Formula; Symmetry; Theory; Density of states within about 0.2 eV of the Fermi level [states/eV per atom]; Drude plasma energy (mean over directions) [eV]; Drude plasma energy (in the basal plane) [eV]; Drude plasma energy (along c) [eV]; Resistivity times mean free path, ρλ (mean over directions) [10⁻¹⁶ Ω m²]; Resistivity times mean free path, ρλ (in the basal plane) [10⁻¹⁶ Ω m²]
Y₂Pt₂Te; P6̄m2; DFT (PBEsol); 1.218; 3.035; 3.102; 2.897; 14.04; 11.81